DFT results

At the RPBE level, a regular silicon-silicon bond close to the Si(001)/nitrided SiO2 interface (1.2 Å into the Si from interface 1, total charge 0, reaction: Si-Si + NH3 → Si-NH2 + H-Si) (remark: one path at one site in one model; not checked against measurements) shows a forward activation energy of 1.99 eV, a reverse barrier of 1.26 eV and an energy of the final state relative to the initial state of 0.74 eV.